With HSE06 on r2SCAN geometries, we obtain for an O atom (bonded to 2 In and 1 Zn at 1.89 to 2.05 Å) in InGaZnO4 in a low-density amorphous state at 5.53 g/cm³ (defect-free, quenched sample 6) (remark: such values missed their lab check; a learned potential made the glass) a quadrupole coupling C_Q of ¹⁷O of 5.17 MHz.